Simulation summary

rev-vdW-DF2 run on Zr₂VS₄Te₂ (Cm, no. 8), shear strain of +1.5% between the [010] and [001] directions finished: density of states within about 0.2 eV of the Fermi level = 0.494 states/eV per atom, spin polarisation near the Fermi level = 73.00 %, largest spin moment on one atom = 1.155 μB, energy relative to the unstrained cell = 0.493 meV/atom, shear stress = 0.432 GPa
DFT-PBEsol run on W₃Co₂Al₃ (P6̄2m, no. 189), biaxially strained by -1.2% in the (112̄0) plane finished: density of states within about 0.2 eV of the Fermi level = 0.654 states/eV per atom, energy relative to the unstrained cell = 3.335 meV/atom, mean in-plane stress, positive in tension = -2.919 GPa
DFT-HSE06 run on Nb2TaSiGe5 (C2), +2.4% biaxial strain in the (001) plane, other dimensions held finished: density of states within about 0.2 eV of the Fermi level = 0.318 states/eV per atom, energy relative to the unstrained cell = 20.96 meV/atom, mean in-plane stress, positive in tension = 8.376 GPa
AM05 run on Cs₂IrF₆ (Fm3̄m, no. 225) finished: density of states within about 0.2 eV of the Fermi level = 0.918 states/eV per atom, spin polarisation near the Fermi level = -97.86 %, largest spin moment on one atom = 0.697 μB
r²SCAN+rVV10 run on AuCuPdSn (Ama2, no. 40) finished: density of states within about 0.2 eV of the Fermi level = 0.359 states/eV per atom
AM05 run on Ni2CuAl3 (P3m1) finished: density of states within about 0.2 eV of the Fermi level = 0.447 states/eV per atom
DFT-PBEsol run on Ta₂Co₃Ag₂ (R3m, no. 160) finished: density of states within about 0.2 eV of the Fermi level = 1.127 states/eV per atom, spin polarisation near the Fermi level = -35.74 %, largest spin moment on one atom = 1.806 μB
HISS run on MnB (Cmcm), +0.8% biaxial strain in the (010) plane finished: density of states within about 0.2 eV of the Fermi level = 0.234 states/eV per atom, spin polarisation near the Fermi level = -17.70 %, largest spin moment on one atom = 2.913 μB
DFT-PBEsol run on MnCo₂Ga₃ (P4/mmm, no. 123), at a pressure of 8 GPa finished: density of states within about 0.2 eV of the Fermi level = 0.428 states/eV per atom, spin polarisation near the Fermi level = -5.80 %, largest spin moment on one atom = 2.186 μB, magnetocrystalline anisotropy (positive for an easy axis) = 0.075 meV/atom, magnetocrystalline anisotropy per volume (positive for an easy axis) = 1.061 MJ/m³, orbital moment of the most magnetic element = 0.027 μB
DFT-r2SCAN run on BaIrO₂ (Cmcm, no. 63), biaxially strained by +2% in the (010) plane finished: density of states within about 0.2 eV of the Fermi level = 0.424 states/eV per atom, energy relative to the unstrained cell = 7.115 meV/atom, mean in-plane stress, positive in tension = 3.128 GPa
DFT-PBEsol run on In₄NAs₂Sb (R3m, no. 160), -3% uniaxial deformation along [0001], cell otherwise fixed finished: density of states within about 0.2 eV of the Fermi level = 0.121 states/eV per atom, energy relative to the unstrained cell = 9.389 meV/atom, uniaxial stress, positive in tension = -3.725 GPa
LDA (VWN) run on CrSeS (P3m1, no. 156), keeping the VSeS lattice finished: density of states within about 0.2 eV of the Fermi level = 0.871 states/eV per atom, mean Fermi velocity = 2.144 10⁵ m/s, spin polarisation near the Fermi level = 71.13 %, largest spin moment on one atom = 2.080 μB
MGGAC run on Ir₇Pd₂ (P6̄2m, no. 189) finished: density of states within about 0.2 eV of the Fermi level = 1.284 states/eV per atom
TM run on Pd₅AuBi₄ (Immm, no. 71) finished: density of states within about 0.2 eV of the Fermi level = 0.496 states/eV per atom
DFT (LDA) run on IrPt2CoAl4 (Cmmm) finished: density of states within about 0.2 eV of the Fermi level = 0.295 states/eV per atom
DFT-PBEsol run on Ca₂Pd₃AgGa₄ (P4̄m2, no. 115), biaxially strained by -0.5% in the (001) plane finished: density of states within about 0.2 eV of the Fermi level = 0.484 states/eV per atom, mean in-plane stress, positive in tension = -0.352 GPa
DFT-r2SCAN run on Sc₆AlGaO₂ (Fmmm, no. 69) finished: density of states within about 0.2 eV of the Fermi level = 0.527 states/eV per atom
DFT-PBEsol run on CaMg₂Pt (Cmcm, no. 63) finished: density of states within about 0.2 eV of the Fermi level = 0.578 states/eV per atom
DFT-r2SCAN run on W2P3 (C2/m) finished: density of states within about 0.2 eV of the Fermi level = 0.301 states/eV per atom
WC run on La2Ag2AlInGa4 (Pmm2) finished: density of states within about 0.2 eV of the Fermi level = 0.287 states/eV per atom
v2-sregTM run on PdPt₂Si₄ (R3̄m, no. 166) finished: density of states within about 0.2 eV of the Fermi level = 0.330 states/eV per atom
DFT-r2SCAN run on CrRu₂Rh₆ (C2/m, no. 12), biaxially strained by -1.2% in the (001) plane finished: density of states within about 0.2 eV of the Fermi level = 1.035 states/eV per atom, energy relative to the unstrained cell = 7.499 meV/atom, mean in-plane stress, positive in tension = -7.603 GPa
vdW-DF2 run on NaLiRu₂O₆ (C2, no. 5) finished: density of states within about 0.2 eV of the Fermi level = 0.419 states/eV per atom
DFT-r2SCAN run on TiMoTaC₃ (P3m1, no. 156), at a pressure of 12 GPa finished: density of states within about 0.2 eV of the Fermi level = 0.367 states/eV per atom